Calculated properties

Q: What does HSE06@PBE give for an ultrathin sheet of WS₃ (P4/ncc, no. 130) (2 ML)?
A: The electron affinity is 4.36 eV.